DFT results

[rVV10] ZrTeS4 (#10), shear strain of +5.4% between the [100] and [010] directions: energy difference ΔE with respect to the unstrained lattice = 2.201 meV per atom, shear stress component = 0.529 GPa
[MACE-MPA-0 (machine-learned potential)] BaCo2F6 (#162), +0.8% uniaxial strain parallel to [11-20]: energy difference ΔE with respect to the unstrained lattice = 0.156 meV per atom, uniaxial stress (tension positive) = 0.375 GPa
[Stillinger-Weber (force field)] wurtzite CdS (P63mc), +1.5% uniaxial strain along [1-100]: energy difference ΔE with respect to the unstrained lattice = 1.804 meV per atom, uniaxial stress (tension positive) = 1.549 GPa
[rVV10] 1T-HfS2, shear strain of +1.5% between the [1-100] and [11-20] directions: energy difference ΔE with respect to the unstrained lattice = 0.893 meV per atom, shear stress component = 0.844 GPa
[DFT (PBEsol)] plattnerite (PbO2), -2.4% biaxial strain parallel to (100): energy difference ΔE with respect to the unstrained lattice = 5.972 meV per atom, mean in-plane stress (negative in compression) = -2.985 GPa
[rVV10] HfZrTiS6 (#156), +1.5% uniaxial strain parallel to [11-20]: energy difference ΔE with respect to the unstrained lattice = 1.716 meV per atom, uniaxial stress (tension positive) = 1.810 GPa
[PET-OMat-S (machine-learned potential)] MnAl5 (P-62m), +1% biaxial strain in the (0001) plane: energy difference ΔE with respect to the unstrained lattice = 1.551 meV per atom, mean in-plane stress (negative in compression) = 1.648 GPa
[N12] InGa5As3Sb3 (#156), +2.4% (0001) biaxial strain, out-of-plane dimension fixed: energy difference ΔE with respect to the unstrained lattice = 11.49 meV per atom, mean in-plane stress (negative in compression) = 2.914 GPa
[DFT (PBEsol)] SrPtO3 (Imma), +2% biaxial strain in the (100) plane, other dimensions held: energy difference ΔE with respect to the unstrained lattice = 12.31 meV per atom, mean in-plane stress (negative in compression) = 7.596 GPa
[rSCAN] K2HfH6 (P-62m), +0.5% biaxial strain in the (0001) plane: energy difference ΔE with respect to the unstrained lattice = -0.089 meV per atom, mean in-plane stress (negative in compression) = 0.479 GPa
[OFR2] Al, uniaxially strained by -3.6% along [111], zero transverse strain (remark: doubtful: the k-mesh, or the interpolation on it, may be too coarse): energy difference ΔE with respect to the unstrained lattice = 12.75 meV per atom, uniaxial stress (tension positive) = -7.420 GPa
[DFT (PBEsol)] rutile GeO2 (#136), -1% biaxial strain parallel to (110): energy difference ΔE with respect to the unstrained lattice = 4.010 meV per atom, mean in-plane stress (negative in compression) = -6.797 GPa
[MS2] InAl2BN4 (#111), +2% biaxial strain parallel to (001): energy difference ΔE with respect to the unstrained lattice = 8.049 meV per atom, mean in-plane stress (negative in compression) = 6.295 GPa
[Stillinger-Weber (force field)] Zn5Se4Te (#119), +1% biaxial strain parallel to (100): energy difference ΔE with respect to the unstrained lattice = 1.894 meV per atom, mean in-plane stress (negative in compression) = 1.252 GPa
[GFN1-xTB (tight binding)] Al5As4Sb (#119), uniaxially strained by +1% along [001], zero transverse strain: energy difference ΔE with respect to the unstrained lattice = 0.625 meV per atom, uniaxial stress (tension positive) = 0.887 GPa
[DFT-LDA] AcAgOSe (#129), +0.5% biaxial strain parallel to (110): energy difference ΔE with respect to the unstrained lattice = 0.343 meV per atom, mean in-plane stress (negative in compression) = 0.649 GPa
[BEEF-vdW] Al5Sb3As2 (Cm), +1.5% biaxial strain in the (001) plane: energy difference ΔE with respect to the unstrained lattice = 3.806 meV per atom, mean in-plane stress (negative in compression) = 1.458 GPa
[DFT (PBEsol)] InGaPAs (#156), -0.8% biaxial strain parallel to (10-10): energy difference ΔE with respect to the unstrained lattice = 1.250 meV per atom, mean in-plane stress (negative in compression) = -1.083 GPa
[r2SCAN meta-GGA] AgCuCdSiTe4 (#82), +1% biaxial strain parallel to (110): energy difference ΔE with respect to the unstrained lattice = 1.503 meV per atom, mean in-plane stress (negative in compression) = 0.808 GPa
[MACE-MPA-0 (machine-learned potential)] InGa2N3 (#119), uniaxially strained by +3% along [001], zero transverse strain: energy difference ΔE with respect to the unstrained lattice = 7.199 meV per atom, uniaxial stress (tension positive) = 5.853 GPa
[PET-OMAD-S (machine-learned potential)] SrLaAg2Ga2 (P-3m1), -1.2% uniaxial strain along [11-20] (remark: doubtful: it relaxed to a cell whose proportions differ from the given one's by over 8%): energy difference ΔE with respect to the unstrained lattice = 0.814 meV per atom, uniaxial stress (tension positive) = -0.870 GPa
[DFT (PBEsol)] Cs2Pb2I2Cl3Br (#38), shear strain of +5.4% between the [100] and [001] directions: energy difference ΔE with respect to the unstrained lattice = 1.305 meV per atom, shear stress component = 0.209 GPa
[SevenNet-l3i5 (machine-learned potential)] zinc-blende CdSe (F-43m), -1.5% uniaxial strain along [110]: energy difference ΔE with respect to the unstrained lattice = 0.840 meV per atom, uniaxial stress (tension positive) = -0.598 GPa
[vdW-DF] CuHg2InTe4 (#8), +2.4% biaxial strain parallel to (010): energy difference ΔE with respect to the unstrained lattice = 7.238 meV per atom, mean in-plane stress (negative in compression) = 1.289 GPa